formula & case & theory & remark & core-level C 1s binding-energy shift (relative to C bonded to 3 C and Sc in gaseous Sc(MeCp)3) [eV] \\
\hline
α-cristobalite SiO2(101) with 4.9 single silanols per nm² & C atom (bonded to 3 C and Sc; one of 2 alike) of intact adsorbed Sc(MeCp)3, coverage 0.61 per nm² & PBEsol ΔSCF on r2SCAN+rVV10 geometries & not checked against measurements; partly dissociated, with a bond stretched by over 18% & -0.33 \\